| Crystal | Symmetry | Case | experimental value | Method | Remark | E_vac − E_CBM [eV] |
|---|---|---|---|---|---|---|
| ZrO2 | Pca21 | (110) surface, 7.3 Å film | ZrO2 (phase not stated): electron affinity = 2.5 eV | DFT (LDA) | - | 2.7 |
| MgZn5O6 | C2/m | (100) surface, 6.4 Å film | - | DFT-r2SCAN | - | 3.7 |
| Pb₂CdSe₂Te (101̄0) | P3̄m1, no. 164 | 11.1 Å film | - | DFT-PBEsol | - | 4.3 |
| ordered Rb₀.₅K₀.₅Au (010) | Amm2, no. 38 | 4.7 Å film | - | DFT-PBEsol | - | 1.7 |
| SrGeF | - | (11-20) film, about 8 Å thick (on the ordered crystal's own axes) | - | DFT-r2SCAN | - | 2.9 |
| Cu₂SiS₂Se (010) | Imm2, no. 44 | 11.0 Å film | - | DFT-r2SCAN | - | 4.0 |
| TlNiGaF₆ (112̄0) | P312, no. 149 | 7.8 Å film | - | DFT-PBEsol | - | 5.2 |
| BeCdZnTe3 | P3m1 | (11-20) surface, 6.4 Å film | - | DFT-HSE06 | - | 3.5 |
| HfTiSSe3 | Pm | sheet, 2 layers | - | HSE06+D3(BJ) | doubtful: this k-mesh is coarse for a metal | 5.2 |
| KNaCu2Te2 | P-3m1 | (11-20) surface, 4.4 Å film | - | SCAN+rVV10 | - | 2.0 |
| Ga₂AlPAs₂ (010) | Imm2, no. 44 | 5.9 Å film | - | vdW-DF2 | - | 4.8 |
| MgCN2 | - | (11-20) film, about 8 Å thick, with Ba for the outermost Mg | - | DFT-r2SCAN | - | 0.5 |
| FrCdP | P4/nmm | (101) surface, 8.0 Å film | - | r2SCAN+rVV10 | - | 3.1 |
| RbAg₃Te₂ (110) | C2/m, no. 12 | 8.7 Å film | - | DFT-PBEsol | - | 3.0 |
| Pb₂CdSTe₂ (112̄0) | P3̄m1, no. 164 | 6.5 Å film | - | DFT (LDA) | - | 4.3 |
| Al2PSb | R3m | (11-20) surface, 6.2 Å film | - | DFT (LDA) | - | 5.2 |